Relaxed structures from a DFT study of Sc on Si's site at the Si core of the basal 30° Shockley partial in SiC (P63mc)

They can include metastable forms and reference structures, such as a clean host or a free molecule. Learned potentials proposed many of the starting structures, and made any amorphous part.

The defect in the dipole's cell (C448ScSi447, charge -1), relaxed in r2SCAN:
896
Lattice="19.1785 -20.1684 -0.681 18.2296 20.1684 0.7312 0 0 12.3107" pbc="T T T"
Si 11.868 0.266 0.045
Si 20.806 -2.2 0.126
Si 26.148 -2.145 0.14
C 15.392 -0.329 0.085
C 17.275 -17.955 0.199
Si 20.836 -17.333 0.199
C 20.889 -5.354 0.234
Si 19.1 -4.728 0.223
C 19.04 -2.834 0.154
C 24.375 -2.799 0.186
Si 15.487 -2.218 0.19
C 15.554 -15.432 0.293
C 20.889 -15.442 0.251
Si 19.114 -14.809 0.264
C 19.141 -12.913 0.292
C 24.502 -12.927 0.312
Si 15.585 -12.288 0.328
Si 20.925 -12.29 0.291
C 15.592 -10.402 0.326
C 20.93 -10.399 0.299
Si 17.368 -9.772 0.301
Si 22.712 -9.763 0.318
C 17.359 -7.879 0.281
C 22.701 -7.862 0.308
Si 15.581 -7.261 0.297
Si 20.915 -7.244 0.277
C 15.559 -5.375 0.269
C 26.261 -5.313 0.347
Si 13.78 -4.756 0.31
Si 24.459 -4.694 0.267
C 13.738 -2.862 0.274
Si 10.25 -2.318 0.337
C 13.807 -12.899 0.369
C 10.257 -10.39 0.43
C 26.287 -10.403 0.379
Si 12.036 -9.775 0.378
Si 28.07 -9.761 0.445
C 12.033 -7.892 0.356
Si 10.253 -7.286 0.418
Si 26.276 -7.212 0.384
C 10.249 -5.414 0.422
C 28.063 -7.85 0.471
Si 8.479 -4.785 0.496
C 8.487 -2.906 0.536
C 31.695 -5.363 0.601
Si 29.931 -4.68 0.579
Si 8.668 0.248 0.592
C 3.226 -2.845 0.669
Si 5.001 -2.222 0.652
Si 31.799 -2.195 0.738
C 30.099 -2.855 0.796
C 5.077 -0.327 0.75
Si 3.328 0.312 0.78
Si 35.427 0.32 0.847
C 31.901 -0.289 0.864
Si 30.161 0.377 0.936
C 3.428 2.203 0.876
Si 7.051 2.788 0.938
C 8.848 2.115 0.989
Si 33.741 2.845 0.972
C 7.091 4.685 0.995
Si 5.304 5.339 0.964
Si 7.112 7.863 1.038
C 30.221 2.276 1.06
Si 10.698 5.299 1.121
Si 32.019 5.378 1.078
C 10.69 7.213 1.122
Si 28.486 2.976 1.157
C 28.492 4.835 1.172
Si 26.711 5.421 1.244
C 26.708 7.3 1.234
Si 12.472 7.856 1.204
Si 28.488 7.904 1.176
C 12.465 9.755 1.214
Si 24.927 10.398 1.229
C 24.93 12.28 1.225
Si 12.478 12.923 1.248
C 24.996 2.255 1.319
C 12.497 4.684 1.258
C 23.181 4.753 1.323
Si 16.077 5.35 1.327
Si 21.404 5.372 1.342
C 16.053 7.245 1.283
C 21.384 7.264 1.31
Si 17.828 7.876 1.304
Si 23.154 7.896 1.286
C 17.82 9.764 1.293
C 23.15 9.776 1.267
Si 14.251 10.39 1.261
Si 19.598 10.398 1.293
C 14.26 12.286 1.283
C 19.607 12.291 1.301
Si 17.831 12.915 1.31
Si 23.16 12.908 1.271
C 17.861 14.804 1.343
C 23.177 14.791 1.302
Si 16.088 15.439 1.344
Si 21.413 15.431 1.34
Si 25.076 0.351 1.43
C 14.339 2.19 1.421
C 19.703 2.216 1.426
Si 12.524 2.787 1.353
Si 17.917 2.837 1.425
Si 23.223 2.863 1.372
C 17.864 4.726 1.357
C 16.147 17.335 1.409
Si 17.93 17.963 1.423
C 23.337 -0.294 1.522
Si 19.804 0.32 1.53
C 18.011 19.86 1.502
C 18.054 -0.321 1.571
Si 14.45 0.299 1.598
C 19.935 -17.959 1.725
Si 18.169 -17.329 1.746
C 16.387 -2.846 1.729
C 21.708 -2.822 1.692
Si 18.143 -2.21 1.681
Si 23.477 -2.179 1.684
C 12.661 -0.351 1.693
C 18.217 -15.438 1.798
Si 16.447 -14.805 1.831
Si 21.793 -14.815 1.799
C 21.818 -12.917 1.828
Si 18.251 -12.29 1.836
Si 23.606 -12.294 1.848
C 18.259 -10.402 1.839
Si 20.037 -9.768 1.835
C 14.693 -7.88 1.845
C 20.026 -7.873 1.818
Si 18.245 -7.253 1.812
C 18.22 -5.365 1.775
C 23.569 -5.337 1.809
Si 16.437 -4.739 1.789
Si 21.773 -4.717 1.768
C 27.228 -2.72 1.764
Si 12.826 -2.234 1.806
C 16.471 -12.912 1.858
Si 12.925 -12.274 1.919
C 12.927 -10.396 1.909
C 23.607 -10.398 1.864
Si 14.702 -9.771 1.867
Si 25.392 -9.76 1.908
C 25.381 -7.853 1.912
Si 12.912 -7.266 1.883
Si 23.593 -7.231 1.852
C 12.892 -5.379 1.866
Si 11.113 -4.758 1.944
Si 27.196 -4.655 1.877
Si 9.365 -9.775 1.977
C 9.363 -7.899 1.963
Si 7.59 -7.277 2.023
Si 28.964 -7.221 2.031
C 7.599 -5.401 2.046
C 11.066 -2.832 1.95
C 28.974 -5.327 2.053
Si 5.84 -4.75 2.107
Si 7.666 -2.259 2.118
Si 32.595 -4.713 2.166
C 5.879 -2.856 2.165
Si 2.353 -2.209 2.22
Si 29.107 -2.153 2.167
C 7.829 -0.367 2.196
C 32.694 -2.821 2.266
Si 34.462 -2.199 2.289
C 2.425 -0.313 2.297
Si 0.672 0.319 2.322
Si 6.027 0.288 2.279
C 34.538 -0.302 2.381
Si 32.774 0.333 2.419
Si 27.641 0.551 2.357
C 6.127 2.175 2.445
Si 4.345 2.82 2.431
C 29.285 -0.278 2.479
C 32.855 2.226 2.512
C 4.396 4.713 2.488
Si 9.781 2.728 2.619
Si 31.102 2.876 2.587
C 9.791 4.646 2.624
C 31.132 4.764 2.63
Si 8.001 5.311 2.558
C 8.008 7.222 2.582
Si 9.792 7.853 2.65
C 27.621 2.373 2.719
Si 29.373 5.421 2.703
C 29.377 7.3 2.709
C 9.786 9.757 2.675
Si 11.57 10.396 2.744
Si 25.854 2.916 2.828
C 25.827 4.792 2.801
Si 13.395 5.331 2.798
Si 24.055 5.396 2.846
C 13.375 7.232 2.759
C 24.043 7.282 2.822
Si 15.155 7.867 2.81
Si 20.494 7.883 2.847
Si 25.818 7.902 2.779
C 15.146 9.758 2.807
C 20.487 9.769 2.831
C 25.816 9.777 2.761
Si 16.927 10.394 2.83
Si 22.263 10.402 2.811
C 11.57 12.3 2.771
C 16.937 12.289 2.845
C 22.27 12.29 2.813
Si 15.157 12.917 2.832
Si 20.498 12.914 2.841
C 11.607 2.136 2.895
C 22.353 2.231 2.93
Si 15.238 2.825 2.948
C 15.19 4.714 2.866
C 20.526 4.736 2.893
Si 18.745 5.361 2.889
C 18.721 7.255 2.85
C 15.191 14.806 2.868
C 20.522 14.801 2.873
Si 18.754 15.436 2.892
C 26.052 -0.249 2.983
Si 22.443 0.336 3.041
C 17.035 2.206 2.973
Si 20.575 2.847 2.951
C 18.805 17.33 2.952
C 15.4 -0.334 3.128
C 20.693 -0.31 3.088
Si 17.146 0.311 3.085
C 19.038 -2.834 3.235
C 24.446 -2.787 3.241
Si 20.802 -2.199 3.207
Si 26.247 -2.121 3.243
C 17.277 -17.954 3.279
Si 20.838 -17.333 3.275
C 20.89 -15.442 3.329
Si 19.114 -14.809 3.341
C 15.559 -5.376 3.343
C 20.886 -5.355 3.313
Si 19.098 -4.729 3.302
Si 24.476 -4.69 3.339
C 13.738 -2.867 3.331
Si 15.486 -2.222 3.255
Si 11.791 0.256 3.294
C 15.557 -15.431 3.372
C 13.808 -12.898 3.449
C 19.141 -12.914 3.37
C 24.499 -12.925 3.389
Si 15.586 -12.287 3.405
Si 20.925 -12.29 3.368
C 15.592 -10.402 3.401
C 20.93 -10.4 3.376
Si 17.368 -9.772 3.378
Si 22.712 -9.764 3.395
C 12.033 -7.892 3.434
C 17.359 -7.88 3.356
C 22.699 -7.865 3.386
Si 15.581 -7.261 3.374
Si 20.914 -7.245 3.355
C 26.28 -5.298 3.415
Si 13.78 -4.758 3.382
C 10.256 -10.389 3.508
C 26.287 -10.406 3.456
Si 12.036 -9.774 3.454
Si 28.069 -9.767 3.524
C 28.064 -7.859 3.549
Si 10.253 -7.287 3.486
Si 26.283 -7.209 3.457
C 10.248 -5.416 3.492
Si 8.477 -4.791 3.585
Si 29.894 -4.69 3.625
C 8.475 -2.917 3.647
Si 10.228 -2.316 3.598
C 31.676 -5.346 3.676
C 3.227 -2.845 3.741
C 29.946 -2.796 3.731
Si 5.003 -2.221 3.722
Si 31.765 -2.186 3.79
C 5.087 -0.327 3.794
Si 3.333 0.312 3.838
Si 8.595 0.263 3.842
Si 35.431 0.322 3.928
C 31.87 -0.289 3.95
Si 30.108 0.357 4.025
C 3.431 2.202 3.951
Si 7.037 2.803 4.023
Si 5.3 5.343 4.043
C 8.813 2.139 4.085
C 30.211 2.248 4.127
Si 33.744 2.847 4.052
C 7.083 4.695 4.074
Si 7.111 7.861 4.115
C 10.218 -0.507 4.16
Si 28.477 2.927 4.241
Si 10.7 5.299 4.195
Si 32.022 5.379 4.159
C 10.691 7.212 4.197
C 12.503 4.689 4.328
C 28.488 4.805 4.253
Si 26.713 5.413 4.323
C 26.71 7.295 4.312
Si 12.473 7.855 4.282
Si 28.488 7.906 4.255
C 12.465 9.753 4.292
C 23.151 9.776 4.345
Si 14.249 10.392 4.339
Si 24.927 10.399 4.307
C 24.931 12.281 4.301
Si 12.472 12.929 4.325
Si 23.161 12.908 4.347
C 24.997 2.259 4.391
Si 12.537 2.797 4.424
Si 23.224 2.864 4.446
C 17.863 4.725 4.436
C 23.182 4.753 4.4
Si 16.075 5.349 4.405
Si 21.405 5.372 4.419
C 16.052 7.245 4.361
C 21.384 7.264 4.387
Si 17.828 7.876 4.382
Si 23.155 7.895 4.363
C 17.819 9.764 4.371
Si 19.598 10.398 4.371
C 14.255 12.292 4.361
C 19.607 12.291 4.38
Si 17.831 12.915 4.389
C 17.862 14.803 4.422
C 23.178 14.792 4.375
Si 16.09 15.44 4.423
Si 21.414 15.431 4.415
Si 25.113 0.363 4.492
C 14.356 2.192 4.493
C 19.7 2.216 4.504
Si 17.913 2.835 4.503
C 16.16 17.333 4.496
Si 17.938 17.964 4.506
C 23.358 -0.29 4.579
Si 19.791 0.32 4.609
C 18.014 19.86 4.583
Si 23.504 -2.177 4.745
C 12.846 -0.366 4.749
C 18.034 -0.319 4.65
Si 14.535 0.298 4.66
C 19.939 -17.959 4.803
Si 18.171 -17.329 4.825
Si 21.778 -4.717 4.84
C 16.373 -2.842 4.807
C 21.725 -2.821 4.757
Si 18.132 -2.209 4.758
C 18.219 -15.439 4.877
Si 16.449 -14.805 4.909
Si 21.79 -14.812 4.877
C 16.472 -12.911 4.937
C 21.817 -12.915 4.906
Si 18.252 -12.29 4.914
Si 23.605 -12.295 4.926
C 18.258 -10.402 4.916
C 23.608 -10.399 4.941
Si 14.706 -9.777 4.945
Si 20.036 -9.769 4.912
C 14.704 -7.893 4.923
C 20.024 -7.874 4.895
Si 18.242 -7.253 4.889
Si 23.594 -7.232 4.925
C 12.926 -5.419 4.943
C 18.214 -5.365 4.852
C 23.575 -5.338 4.877
Si 16.431 -4.738 4.867
C 27.195 -2.731 4.872
Si 12.871 -2.261 4.88
Si 12.925 -12.273 4.996
C 12.928 -10.395 4.986
Si 25.392 -9.761 4.984
C 9.365 -7.891 5.042
C 25.383 -7.851 4.984
Si 12.929 -7.286 4.961
Si 11.153 -4.838 5.018
Si 27.187 -4.657 4.964
C 11.166 -3.009 5.02
Si 9.366 -9.772 5.055
Si 7.589 -7.279 5.103
Si 28.962 -7.223 5.107
C 7.592 -5.406 5.127
C 28.971 -5.324 5.123
Si 5.831 -4.756 5.185
Si 32.586 -4.719 5.241
C 5.847 -2.87 5.245
Si 7.604 -2.251 5.2
Si 29.026 -2.144 5.228
C 32.651 -2.826 5.319
Si 2.364 -2.209 5.298
C 7.617 -0.357 5.296
Si 34.445 -2.201 5.355
C 2.446 -0.313 5.374
Si 0.681 0.318 5.4
Si 5.931 0.303 5.37
C 29.165 -0.259 5.534
C 34.535 -0.305 5.452
Si 32.776 0.329 5.488
C 6.103 2.189 5.526
Si 4.335 2.832 5.512
C 32.853 2.222 5.587
C 4.389 4.72 5.566
Si 8.003 5.311 5.635
Si 9.8 2.741 5.687
Si 31.098 2.862 5.657
C 9.797 4.653 5.701
C 31.13 4.754 5.702
C 8.008 7.22 5.659
Si 9.793 7.85 5.728
C 27.591 2.371 5.79
Si 29.373 5.418 5.772
C 13.374 7.229 5.838
C 29.378 7.297 5.783
C 9.787 9.753 5.753
C 25.817 9.778 5.838
Si 11.569 10.395 5.821
C 11.569 12.301 5.849
C 10.245 -0.515 5.899
Si 25.837 2.924 5.903
C 15.188 4.713 5.947
C 25.822 4.796 5.88
Si 13.393 5.327 5.879
Si 24.052 5.398 5.924
C 18.722 7.255 5.927
C 24.042 7.283 5.9
Si 15.154 7.866 5.888
Si 20.495 7.883 5.924
Si 25.819 7.902 5.856
C 15.144 9.759 5.884
C 20.488 9.769 5.908
Si 16.926 10.395 5.907
Si 22.264 10.401 5.888
C 16.935 12.29 5.922
C 22.272 12.291 5.89
Si 15.154 12.917 5.91
Si 20.499 12.914 5.919
C 15.185 14.808 5.944
C 25.944 -0.287 6.041
C 11.638 2.155 5.955
C 22.356 2.229 6.004
Si 15.234 2.823 6.029
Si 20.577 2.846 6.027
C 20.527 4.735 5.97
Si 18.746 5.36 5.966
C 20.525 14.801 5.951
Si 18.757 15.436 5.97
C 18.815 17.33 6.031
Si 22.451 0.334 6.105
C 17.033 2.207 6.055
C 15.391 -0.329 6.24
C 20.698 -0.311 6.157
Si 11.868 0.266 6.201
Si 17.142 0.312 6.183
Si 27.59 0.549 6.152
C 19.037 -2.834 6.303
C 24.417 -2.803 6.32
Si 15.486 -2.219 6.345
Si 20.802 -2.201 6.273
Si 26.203 -2.145 6.332
C 17.275 -17.956 6.355
Si 20.837 -17.333 6.355
C 15.555 -15.433 6.448
C 20.889 -15.442 6.407
Si 19.114 -14.809 6.42
C 19.141 -12.914 6.448
Si 20.925 -12.291 6.446
C 17.359 -7.88 6.436
Si 20.914 -7.246 6.43
C 15.558 -5.376 6.424
C 20.886 -5.357 6.384
Si 19.098 -4.729 6.376
Si 24.465 -4.699 6.416
C 13.738 -2.862 6.43
C 13.807 -12.9 6.524
C 24.501 -12.928 6.467
Si 15.585 -12.288 6.484
C 15.592 -10.403 6.481
C 20.93 -10.4 6.454
C 26.286 -10.408 6.532
Si 12.036 -9.774 6.533
Si 17.368 -9.772 6.456
Si 22.711 -9.765 6.472
C 12.032 -7.892 6.512
C 22.699 -7.866 6.46
Si 15.58 -7.261 6.452
Si 26.279 -7.215 6.534
C 26.271 -5.306 6.492
Si 13.779 -4.756 6.465
Si 10.25 -2.318 6.492
C 10.257 -10.391 6.585
Si 28.069 -9.769 6.601
C 28.061 -7.863 6.624
Si 10.253 -7.286 6.574
C 10.249 -5.414 6.577
Si 8.48 -4.785 6.652
Si 29.89 -4.696 6.695
C 8.487 -2.906 6.692
C 29.935 -2.801 6.741
Si 8.668 0.248 6.748
C 31.674 -5.349 6.755
C 3.228 -2.845 6.826
Si 5.003 -2.222 6.809
Si 31.756 -2.197 6.859
C 5.078 -0.327 6.906
Si 3.329 0.313 6.936
C 31.882 -0.299 7.009
Si 35.426 0.321 7.003
C 3.429 2.203 7.032
Si 30.139 0.336 7.093
C 8.849 2.115 7.144
Si 7.051 2.788 7.094
Si 33.742 2.844 7.128
Si 5.303 5.338 7.12
C 30.204 2.24 7.197
C 7.091 4.685 7.151
Si 32.02 5.377 7.233
Si 7.111 7.859 7.192
Si 28.479 2.963 7.312
C 28.491 4.824 7.327
Si 10.698 5.298 7.277
C 10.69 7.212 7.277
Si 28.488 7.903 7.332
C 12.497 4.684 7.413
Si 26.711 5.416 7.4
C 16.053 7.245 7.438
C 26.709 7.296 7.39
Si 12.472 7.855 7.36
Si 23.155 7.895 7.441
C 12.465 9.753 7.369
C 17.819 9.764 7.448
C 23.15 9.775 7.422
Si 14.249 10.392 7.417
Si 19.598 10.398 7.449
Si 24.927 10.398 7.385
C 14.255 12.291 7.439
C 24.93 12.28 7.38
Si 12.471 12.927 7.405
Si 23.161 12.908 7.427
C 24.994 2.25 7.472
Si 12.524 2.787 7.508
Si 23.222 2.862 7.526
C 17.864 4.726 7.513
C 23.181 4.752 7.478
Si 16.077 5.35 7.482
Si 21.405 5.371 7.498
C 21.384 7.264 7.465
Si 17.828 7.876 7.459
C 19.607 12.291 7.456
Si 17.83 12.915 7.465
C 17.86 14.804 7.498
C 23.178 14.791 7.458
Si 16.088 15.439 7.499
Si 21.414 15.43 7.495
Si 25.065 0.346 7.586
C 14.339 2.19 7.576
C 19.703 2.216 7.581
Si 17.917 2.837 7.58
C 16.152 17.334 7.561
Si 17.934 17.963 7.577
C 18.054 -0.322 7.725
C 23.327 -0.299 7.668
Si 19.803 0.32 7.684
C 18.011 19.86 7.657
C 21.698 -2.826 7.828
Si 18.143 -2.21 7.834
Si 23.464 -2.188 7.814
C 12.661 -0.351 7.848
Si 14.45 0.299 7.754
C 19.935 -17.959 7.881
Si 18.169 -17.329 7.902
C 18.22 -5.365 7.929
Si 16.437 -4.739 7.944
Si 21.77 -4.72 7.915
C 16.386 -2.846 7.883
C 27.184 -2.733 7.945
C 18.218 -15.439 7.954
Si 16.447 -14.806 7.986
Si 21.793 -14.816 7.955
C 16.472 -12.912 8.014
C 21.818 -12.917 7.983
Si 18.251 -12.29 7.991
Si 23.605 -12.295 8.003
C 18.258 -10.402 7.994
C 23.606 -10.401 8.018
Si 14.702 -9.771 8.023
Si 20.037 -9.769 7.99
C 14.693 -7.88 8.001
C 20.026 -7.873 7.973
Si 12.912 -7.266 8.038
Si 18.245 -7.253 7.967
Si 23.591 -7.235 8.002
C 12.892 -5.379 8.021
C 23.565 -5.344 7.952
Si 27.181 -4.664 8.04
Si 12.826 -2.234 7.962
Si 12.924 -12.275 8.073
C 12.927 -10.397 8.064
Si 9.364 -9.776 8.132
Si 25.39 -9.765 8.059
C 9.363 -7.899 8.118
C 25.378 -7.861 8.058
Si 11.113 -4.758 8.099
C 11.066 -2.832 8.106
Si 7.59 -7.277 8.179
Si 28.96 -7.227 8.181
C 7.6 -5.401 8.202
C 28.965 -5.337 8.19
Si 5.841 -4.75 8.262
Si 32.587 -4.72 8.321
C 5.88 -2.856 8.321
Si 7.667 -2.259 8.274
Si 29.059 -2.183 8.294
C 32.669 -2.825 8.383
Si 2.353 -2.209 8.375
Si 34.448 -2.202 8.425
C 7.829 -0.367 8.351
Si 6.028 0.287 8.434
C 2.425 -0.314 8.453
C 34.529 -0.305 8.53
Si 0.671 0.318 8.477
Si 27.627 0.531 8.516
C 29.267 -0.304 8.644
Si 32.763 0.324 8.574
C 6.128 2.175 8.601
Si 4.346 2.82 8.587
C 4.396 4.713 8.644
C 32.849 2.22 8.661
Si 31.095 2.864 8.733
Si 8.001 5.31 8.714
C 8.008 7.221 8.737
Si 9.781 2.728 8.775
C 9.791 4.646 8.78
C 31.129 4.756 8.775
Si 9.792 7.852 8.806
C 9.786 9.756 8.832
C 27.616 2.358 8.874
Si 29.372 5.417 8.857
C 13.375 7.231 8.915
C 29.377 7.296 8.863
Si 25.818 7.901 8.935
C 25.816 9.776 8.916
Si 11.569 10.395 8.899
C 11.569 12.298 8.926
Si 25.851 2.911 8.984
C 15.19 4.714 9.022
C 20.526 4.735 9.048
C 25.827 4.789 8.956
Si 13.395 5.331 8.954
Si 18.745 5.36 9.044
Si 24.055 5.394 9.001
C 18.721 7.254 9.005
C 24.043 7.281 8.977
Si 15.155 7.866 8.965
Si 20.494 7.883 9.002
C 15.145 9.757 8.961
C 20.487 9.769 8.986
Si 16.927 10.394 8.985
Si 22.263 10.401 8.966
C 16.936 12.289 8.999
C 22.27 12.29 8.968
Si 15.155 12.916 8.988
Si 20.498 12.914 8.996
C 15.187 14.805 9.02
C 20.522 14.801 9.028
Si 18.754 15.436 9.047
C 26.029 -0.261 9.133
C 11.607 2.136 9.051
C 17.036 2.206 9.128
C 22.353 2.229 9.084
Si 15.239 2.824 9.104
Si 20.576 2.846 9.106
C 18.805 17.329 9.107
C 20.692 -0.312 9.241
Si 17.147 0.31 9.24
Si 22.442 0.332 9.194
C 15.401 -0.334 9.284
C 17.274 -17.956 9.432
Si 20.838 -17.333 9.431
C 19.037 -2.834 9.387
C 24.371 -2.797 9.363
Si 15.488 -2.222 9.41
Si 20.801 -2.201 9.356
Si 26.155 -2.155 9.392
Si 11.791 0.256 9.449
C 15.555 -15.433 9.525
C 20.89 -15.442 9.484
Si 19.114 -14.81 9.497
C 19.141 -12.914 9.525
C 24.499 -12.924 9.545
Si 20.925 -12.29 9.524
C 20.93 -10.4 9.532
Si 17.368 -9.772 9.533
C 17.36 -7.879 9.512
C 22.7 -7.865 9.54
Si 15.581 -7.261 9.529
Si 20.915 -7.245 9.509
C 15.56 -5.376 9.498
C 20.887 -5.355 9.466
C 26.256 -5.333 9.549
Si 13.781 -4.758 9.538
Si 19.098 -4.729 9.456
Si 24.458 -4.694 9.484
C 13.739 -2.867 9.486
C 13.808 -12.901 9.601
Si 15.585 -12.288 9.559
C 15.592 -10.403 9.556
C 26.287 -10.404 9.611
Si 12.036 -9.775 9.609
Si 22.712 -9.765 9.551
C 12.033 -7.892 9.589
Si 10.253 -7.288 9.642
Si 26.275 -7.223 9.604
C 10.248 -5.416 9.647
C 10.256 -10.389 9.663
Si 28.071 -9.762 9.682
C 28.064 -7.851 9.707
Si 8.477 -4.791 9.741
Si 29.911 -4.708 9.748
C 30.029 -2.885 9.694
C 31.689 -5.371 9.834
C 8.475 -2.917 9.803
Si 10.229 -2.316 9.753
C 3.226 -2.845 9.896
Si 5.003 -2.221 9.877
Si 31.751 -2.204 9.925
C 5.086 -0.326 9.949
Si 3.332 0.312 9.993
Si 8.595 0.263 9.997
C 31.866 -0.298 10.102
Si 35.426 0.32 10.08
C 3.431 2.202 10.106
Si 30.106 0.355 10.203
C 8.813 2.139 10.241
Si 7.037 2.804 10.179
Si 33.74 2.844 10.204
C 7.083 4.695 10.23
Si 5.3 5.344 10.198
C 10.218 -0.507 10.315
C 30.213 2.256 10.27
Si 32.02 5.376 10.309
Si 7.111 7.862 10.27
Si 28.476 2.923 10.398
C 28.486 4.804 10.406
Si 10.7 5.299 10.351
C 10.69 7.212 10.354
Si 12.473 7.856 10.438
Si 28.487 7.905 10.409
C 12.465 9.755 10.449
C 24.996 2.261 10.548
C 12.503 4.689 10.484
Si 26.713 5.413 10.478
C 16.052 7.244 10.516
C 21.384 7.264 10.542
C 26.709 7.295 10.467
Si 17.828 7.875 10.537
Si 23.154 7.896 10.518
C 17.819 9.764 10.526
C 23.15 9.776 10.499
Si 14.251 10.389 10.495
Si 19.598 10.398 10.526
Si 24.927 10.399 10.461
C 14.26 12.284 10.517
C 19.607 12.291 10.534
C 24.931 12.281 10.456
Si 12.478 12.92 10.482
Si 17.831 12.915 10.543
Si 23.161 12.908 10.502
C 23.178 14.792 10.531
Si 25.112 0.365 10.648
C 14.356 2.192 10.648
Si 12.537 2.797 10.579
Si 23.224 2.863 10.601
C 17.863 4.724 10.591
C 23.18 4.753 10.555
Si 16.076 5.348 10.56
Si 21.405 5.372 10.574
C 17.86 14.803 10.576
Si 16.087 15.438 10.576
Si 21.414 15.431 10.57
C 16.147 17.333 10.639
C 23.355 -0.29 10.735
C 19.701 2.215 10.66
Si 17.915 2.835 10.659
Si 17.93 17.963 10.656
C 18.01 19.859 10.736
C 18.036 -0.32 10.807
Si 14.536 0.298 10.815
Si 19.794 0.319 10.765
C 21.71 -2.821 10.914
Si 18.136 -2.209 10.914
Si 23.482 -2.18 10.895
C 12.846 -0.366 10.905
C 19.937 -17.96 10.958
Si 18.169 -17.33 10.979
C 18.218 -15.439 11.031
Si 21.79 -14.811 11.033
Si 18.244 -7.253 11.045
C 18.217 -5.364 11.008
C 23.572 -5.336 11.034
Si 16.433 -4.737 11.023
Si 21.775 -4.717 10.996
C 16.376 -2.842 10.963
C 26.91 -2.822 10.951
Si 12.872 -2.261 11.035
Si 16.447 -14.806 11.063
C 16.471 -12.911 11.091
C 21.817 -12.914 11.061
Si 18.251 -12.29 11.069
Si 23.605 -12.294 11.082
C 12.928 -10.395 11.141
C 18.258 -10.402 11.072
C 23.607 -10.399 11.097
Si 14.707 -9.777 11.1
Si 20.037 -9.768 11.068
Si 25.391 -9.76 11.14
C 14.704 -7.893 11.078
C 20.026 -7.872 11.051
C 25.382 -7.853 11.142
Si 12.929 -7.286 11.116
Si 23.594 -7.23 11.082
C 12.926 -5.419 11.099
Si 27.117 -4.662 11.097
Si 12.925 -12.274 11.15
Si 9.366 -9.772 11.21
C 9.365 -7.891 11.197
Si 11.153 -4.838 11.173
C 11.166 -3.008 11.175
Si 7.589 -7.279 11.258
Si 28.959 -7.192 11.267
C 7.591 -5.406 11.282
C 28.962 -5.27 11.282
Si 5.83 -4.756 11.34
Si 32.589 -4.724 11.396
C 5.846 -2.87 11.4
Si 7.603 -2.251 11.355
Sc 28.94 -2.23 11.417
C 32.653 -2.83 11.47
Si 2.36 -2.209 11.452
Si 34.441 -2.204 11.505
C 7.616 -0.357 11.452
C 2.444 -0.313 11.529
Si 5.931 0.304 11.525
C 34.537 -0.306 11.606
Si 0.679 0.317 11.554
Si 32.777 0.325 11.642
C 29.208 -0.118 11.748
C 6.103 2.189 11.681
C 32.852 2.222 11.739
Si 4.335 2.832 11.667
C 4.389 4.721 11.722
Si 9.8 2.742 11.842
Si 31.098 2.868 11.81
Si 8.003 5.312 11.791
C 8.008 7.222 11.815
C 9.797 4.653 11.857
C 31.13 4.759 11.854
Si 29.373 5.421 11.925
C 29.378 7.299 11.937
Si 9.793 7.852 11.883
C 9.786 9.756 11.909
C 27.583 2.393 11.951
C 25.817 4.804 12.036
Si 13.393 5.327 12.035
C 13.374 7.229 11.993
Si 15.154 7.865 12.043
Si 25.818 7.903 12.011
C 15.146 9.755 12.04
C 25.816 9.779 11.993
Si 11.566 10.4 11.977
Si 22.264 10.402 12.044
C 11.565 12.307 12.006
C 22.271 12.291 12.045
C 10.245 -0.515 12.054
C 11.638 2.155 12.11
Si 25.835 2.933 12.06
C 15.189 4.713 12.103
C 20.527 4.735 12.125
Si 18.746 5.36 12.122
Si 24.05 5.402 12.079
C 18.722 7.254 12.083
C 24.04 7.286 12.055
Si 20.494 7.884 12.079
C 20.488 9.77 12.064
Si 16.927 10.393 12.063
C 16.937 12.289 12.077
Si 15.157 12.915 12.065
Si 20.499 12.915 12.074
C 15.19 14.804 12.099
C 20.524 14.802 12.106
Si 18.755 15.436 12.124
C 25.949 -0.276 12.195
C 17.033 2.206 12.211
C 22.357 2.229 12.161
Si 15.235 2.823 12.184
Si 20.578 2.846 12.183
C 18.808 17.331 12.184
C 20.701 -0.311 12.316
Si 17.143 0.312 12.338
Si 22.455 0.333 12.264
Si 27.606 0.57 12.316
